Simulation summary

crystal & space group & theory & remark & top optical phonon [cm-1] \\
\hline
tetragonal ordered In$_{0.5}$Al$_{0.5}$P$_{0.25}$As$_{0.75}$ & P$\bar{4}$m2, tetragonal & GGA-PBEsol & without LO-TO splitting & 366 \\